Calculated properties

Within SCAN+rVV10, the (1 1 1) facet of Rh3Sn (Pm-3m) (slab thickness = 11.3 Å) is found to have a work function of 4.79 eV.
Within PET-OMat-S (machine-learned potential), Pt2PdNi4 (R3m) is found to have an energy of formation of 0.04 eV/atom.